{"formula": "hexagonal DyTb", "sg": "P-6m2", "xc": "r²SCAN", "remark": "4f moments left out; the magnetic order is undecided", "magnetic moment [Bohr magnetons per atom]": 0.0}